Calculated properties

[r2SCAN+rVV10] monoclinic GaGeTe in C2/m: volume = 27.7 Å3/atom
[vdW-DF-cx] rhombohedral PtSn2Se6 in R-3: calculated minimum direct energy gap = 0.580 eV